Simulation summary

Within PBEsol on HSE06 geometries, a Ti substitutional on Zr in monoclinic zirconia (charge -1, spin 1/2, about C1 symmetry, nucleus: O with 3 Zr at 2.13 to 2.25 Å and 1 Ti at 2.20 Å, 2.2 Å from the atom with the most spin) is found to have an isotropic hyperfine parameter a for ¹⁷O of 2.54 MHz, an A_dip(¹⁷O) (A∥ = A_iso + 2A_dip) of -1.54 MHz, a ¹⁷O CQ of -0.62 MHz and a net unpaired spin inside the atomic Voronoi polyhedron of 0.011 electrons.
Within r2SCAN on HSE06 geometries, Ir on Al's site in alpha-Al2O3 [R-3c] (charge -3, spin 1/2, about C1 symmetry, nucleus: O with 4 Al at 1.79 to 2.08 Å, 2.84 Å from the atom with the most spin) (remark: this charge is never the stable one; in a test radical the isotropic part was over 25% off the all-electron value) is found to have an isotropic hyperfine parameter a for ¹⁷O of -6.77 MHz and an A_dip(¹⁷O) (A∥ = A_iso + 2A_dip) of -2.09 MHz.
A N substitutional on O neighboring a Na substitutional on Mg in cubic magnesium oxide [#225] (charge -1, spin 1/2, about C4v symmetry, nucleus: O with 5 Mg at 2.00 to 2.09 Å and 1 Na at 2.22 Å, 3.11 Å from the atom with the most spin, mean of 4 alike) was studied in DD-PBE0 on HSE06 geometries, where its isotropic hyperfine parameter a for ¹⁷O equals -2.96 MHz, its A_dip(¹⁷O) (A∥ = A_iso + 2A_dip) equals -1.88 MHz, its ¹⁷O CQ equals 1.27 MHz and its net unpaired spin inside the atomic Voronoi polyhedron equals 0.009 electrons.
Within DD-PBE0 on HSE06 geometries, Ga on Ge's site in rutile GeO2 [P42/mnm] (charge 0, spin 1/2, about Cs symmetry, nucleus: O with 2 Ge at 1.84 to 1.86 Å and 1 Ga at 1.95 Å, 2.75 Å from the atom with the most spin, mean of 2 alike) is found to have an isotropic hyperfine parameter a for ¹⁷O of -2.74 MHz, an A_dip(¹⁷O) (A∥ = A_iso + 2A_dip) of -3.99 MHz, a ¹⁷O CQ of 7.26 MHz and a net unpaired spin inside the atomic Voronoi polyhedron of 0.020 electrons.
A C substitutional on O neighboring an Y substitutional on Hf in ordered Hf0.5Zr0.5O2 [#7] (polar orthorhombic phase, Hf and Zr in alternate (001) planes, charge 0, spin 1/2, on the O site with 2 Hf and 2 Zr at a mean 2.19 Å, about C1 symmetry, nucleus: O with 2 Zr at 2.10 to 2.17 Å, 1 Hf at 2.18 Å and 1 Y at 2.23 Å, 2.89 Å from the atom with the most spin) was studied in HSE06 (remark: this charge is never the stable one), where its isotropic hyperfine parameter a for ¹⁷O equals -6.00 MHz, its A_dip(¹⁷O) (A∥ = A_iso + 2A_dip) equals -2.17 MHz, its ¹⁷O CQ equals -1.48 MHz, its asymmetry of the EFG tensor equals 0.81, its net unpaired spin inside the atomic Voronoi polyhedron equals 0.015 electrons and its local s-channel spin population (PAW-sphere projection) equals 0.001 electrons.
A Ca substitutional on Ga neighboring a Zn substitutional on Ga in β-gallium oxide [#12] (charge -1, spin 1/2, on the Ga site with 4 O at a mean 1.84 Å and the Ga site with 6 O at a mean 2.00 Å, about C1 symmetry, nucleus: O with 1 Ga at 1.86 Å, 1 Zn at 1.97 Å and 1 Ca at 2.24 Å, with the most spin) was studied in DD-PBE0 on HSE06 geometries, where its isotropic hyperfine parameter a for ¹⁷O equals -60.2 MHz, its A_dip(¹⁷O) (A∥ = A_iso + 2A_dip) equals -125 MHz, its ¹⁷O CQ equals -13.0 MHz and its net unpaired spin inside the atomic Voronoi polyhedron equals 0.817 electrons.
A Ca substitutional on Y in C-type yttrium oxide (charge 0, spin 1/2, on the Y site with 6 O at a mean 2.28 Å, about C1 symmetry, nucleus: O with 4 Y at 2.27 to 2.35 Å, 2.82 Å from the atom with the most spin) was studied in DD-PBE0 on HSE06 geometries (remark: a lower, rearranged state exists), where its isotropic hyperfine parameter a for ¹⁷O equals -9.09 MHz, its A_dip(¹⁷O) (A∥ = A_iso + 2A_dip) equals -11.7 MHz, its ¹⁷O CQ equals -1.70 MHz and its net unpaired spin inside the atomic Voronoi polyhedron equals 0.068 electrons.
Ti on Hf's site in HfO2 [Pca21] (charge -1, spin 1/2, about C1 symmetry, nucleus: O with 2 Hf at 2.01 to 2.10 Å and 1 Ti at 2.11 Å, 2.11 Å from the atom with the most spin) was studied in r2SCAN on HSE06 geometries (remark: the electron may be partly the host's own; in a test radical the isotropic part was over 25% off the all-electron value), where its isotropic hyperfine parameter a for ¹⁷O equals 1.07 MHz and its A_dip(¹⁷O) (A∥ = A_iso + 2A_dip) equals -1.27 MHz.
Within r2SCAN on HSE06 geometries, an As substitutional on Si neighboring a Ga substitutional on Si in α-quartz silica [#154] (charge -1, spin 1/2, about C1 symmetry, nucleus: O with 1 Si at 1.62 Å and 1 As at 1.84 Å, 1.84 Å from the atom with the most spin) (remark: this charge is never the stable one; in a test radical the isotropic part was over 25% off the all-electron value) is found to have an isotropic hyperfine parameter a for ¹⁷O of -131 MHz and an A_dip(¹⁷O) (A∥ = A_iso + 2A_dip) of -40.9 MHz.
A Be substitutional on In in bixbyite indium oxide [#206] (charge +1, spin 1, on the In site with 6 O at a mean 2.19 Å, about C1 symmetry, nucleus: O with 3 In at 2.14 to 2.27 Å, with the most spin, mean of 2 alike) was studied in DD-PBE0 on HSE06 geometries (remark: a lower, rearranged state exists), where its isotropic hyperfine parameter a for ¹⁷O equals -24.4 MHz, its A_dip(¹⁷O) (A∥ = A_iso + 2A_dip) equals -63.3 MHz, its ¹⁷O CQ equals -12.9 MHz and its net unpaired spin inside the atomic Voronoi polyhedron equals 0.854 electrons.
Within r2SCAN on HSE06 geometries, a Cu substitutional on La in A-type lanthanum oxide (charge +1, spin 1/2, about C1 symmetry, nucleus: O with 5 La at 2.68 to 2.81 Å and 2 O at 2.92 to 2.98 Å, with the most spin) (remark: a lower, rearranged state exists; in a test radical the isotropic part was over 25% off the all-electron value) is found to have an isotropic hyperfine parameter a for ¹⁷O of -86.1 MHz and an A_dip(¹⁷O) (A∥ = A_iso + 2A_dip) of -115 MHz.
Within DD-PBE0 on HSE06 geometries, a C substitutional on N neighboring an O substitutional on N in wurtzite aluminum nitride [#186] (charge -1, spin 1/2, about Cs symmetry, nucleus: O with 4 Al at 1.84 to 2.03 Å, part of the defect, 2.02 Å from the atom with the most spin) (remark: this charge is never the stable one) is found to have an isotropic hyperfine parameter a for ¹⁷O of -221 MHz, an A_dip(¹⁷O) (A∥ = A_iso + 2A_dip) of -10.2 MHz, a ¹⁷O CQ of -0.39 MHz and a net unpaired spin inside the atomic Voronoi polyhedron of 0.104 electrons.